First-principles data

1. polar dissociation of an isolated Fe(CO)2(NO) molecule to Fe(CO)2⁺ and NO⁻ by electron impact: PBE0-D3(BJ)//ωB97X-D3(BJ) (remark: not checked against measurements) minimum energy thermochemically required for the reaction at 0 K 8.43 eV